| compound | space group | system | functional | remark | result | experimental value |
|---|---|---|---|---|---|---|
| Cd7PbS8 | No. 38 | - | GGA-PBEsol | - | shear modulus (Hill average) 10.59 GPa; Young's modulus (Hill average) 29.92 GPa; Poisson's ratio (Hill average) 0.413 | - |
| half-Heusler PtLuSb | - | Pb replacing Sb, 1 in 8 | mBEEF | - | substitution energy 1.0 eV | - |
| ordered Sn1.5Si2.5GeC3 | No. 1 | N replacing C (site 4 of 6), 1 in 12 | HSE | - | substitution energy -0.4 eV | - |
| Co2Yb | No. 227 | Mn replacing Co, 1 in 16 | GGA-PBEsol | - | spin polarisation near the Fermi level -55.41 % | - |
| Zn3NiZr2 | No. 194 | W replacing Zr, 1 in 12 | GGA-PBEsol | - | density of states within about 0.4 eV of the Fermi level 0.885 states/eV per atom | - |
| AlGeO3 | P-31m | (11-20) surface, 4.8 Å film | LDA | - | ionization energy 7.6 eV | - |
| Cd3Ga2GeO8 | Cm | - | AM05 | - | theoretical widest gap near the Fermi level 0.584 eV; theoretical gap between filled and empty levels 0.584 eV | - |
| TaNb2MoW12 | Fmmm | - | GGA-PBEsol | - | volume 16 Å³ per atom | - |
| Y2CI2 | No. 164 | neutral Y vacancy defect, 45-atom cell | r2SCAN+D3(BJ) | - | net spin moment of the cell 3 μB | - |
| Au2BaGeTe4(010) | No. 23 | 15.9 Å film | PBEsol+D3(BJ) | - | electron affinity 4.6 eV | - |
| NiMnCu4Ge2S8 | No. 38 | - | optPBE-vdW | doubtful: it includes the strain energy of another functional's geometry | energy of mixing from Cu2MnGeS4 and Cu2NiGeS4 in the I-42m structure -1.116 meV/atom | - |
| ScTa11Nb20C16 | P3m1 | - | r²SCAN | - | lattice constant a 6.255 Å; lattice constant c 19.92 Å | - |
| MoHfO4 | No. 141 | Sb replacing Mo, 1 in 4 | GGA-PBEsol | - | theoretical gap between filled and empty levels 0.000 eV | - |
| chalcopyrite AlCuSe2 | No. 122 | In replacing Cu, 10% In | HSE | - | theoretical widest gap near the Fermi level 1.196 eV; theoretical gap between filled and empty levels 1.196 eV | undoped AlCuSe2 (chalcopyrite, I-42d): band gap = 2.7 eV (298 K) |
| IrZnIn2 | P63/mmc | - | GGA-PBEsol | - | lowest optical phonon at the zone centre (negative if imaginary) 57.34 cm⁻¹ | - |
| InSc2YC | No. 123 | - | GGA-PBEsol | - | density of states within about 0.4 eV of the Fermi level 0.372 states/eV per atom; shear modulus (Hill average) 78.22 GPa; Young's modulus (Hill average) 185.0 GPa; elastic constant C11 204.4 GPa; elastic constant C12 56.18 GPa; elastic constant C13 33.83 GPa | - |
| Au2RbPSe4(100) | No. 23 | 12.8 Å film | r2SCAN+D3(BJ)-ATM | - | electron affinity 3.1 eV | - |
| alpha-MoNiO4 | - | W replacing Mo (site 1 of 2), 12.5% W | vdW-DF | - | theoretical widest gap near the Fermi level 1.238 eV; theoretical gap between filled and empty levels 1.238 eV | undoped MoNiO4 (C2/m): band gap = 2.2 eV |
| ZnLaPO(101) | No. 129 | 3.6 Å film | PET-OMAD-S (machine-learned potential) | - | surface energy 0.6 J/m² | - |
| PdAs2O6 | No. 162 | - | GGA-PBEsol | - | density of states within about 0.2 eV of the Fermi level 0.439 states/eV per atom | - |
| Pb3MgS4(11-20) | No. 166 | 8.1 Å film | HSE | - | electron affinity 2.8 eV | - |
| Mo2ReSe6 | Cm | sheet, 2 layers | MS-B86bl | - | work function 3.9 eV | - |
| ZnNi3C | No. 221 | Ge replacing C, 1 in 8 | r²SCAN | - | lattice constant a 3.782 Å; mean distance from the doped site to its 6 nearest neighbours 2.267 Å; change in volume per atom 3.406 % | - |
| ordered W0.5Mo0.5Se0.5Te1.5 | - | neutral Te vacancy defect (site 1 of 3) in a sheet, 36-atom cell | GGA-PBEsol | doubtful | electron affinity 4.1 eV | - |